{"formula": "pristine monoclinic HfO2(-111)", "case": "N atom (in C4H12NSi; bonded to H, C and Si, and to Hf of the surface) of reacted SiH2(NHtBu)2 (split into C4H12NSi (on Hf and O) and C4H10N (on Hf)), adsorption density 0.76 nm⁻²", "xc": "HSE06 ΔSCF on r²SCAN+rVV10 geometries", "remark": "not checked against measurements; other products may be lower", "core-level N 1s binding-energy shift (relative to N bonded to H, C and Si in gaseous SiH2(NHtBu)2) [eV]": 1.08}
{"formula": "amorphous SiO2 surface with OH at an areal density of 4.1 nm⁻²", "case": "N atom (in a molecule with no bond to the surface; bonded to H, C and Si) of intact adsorbed SiH2(NHtBu)2, adsorption density 0.69 nm⁻²", "xc": "PBEsol ΔSCF on r²SCAN+rVV10 geometries", "remark": "not checked against measurements; one small patch, and a learned potential made the glass; the surface is metastable, as it has a lower form", "core-level N 1s binding-energy shift (relative to N bonded to H, C and Si in gaseous SiH2(NHtBu)2) [eV]": -0.19}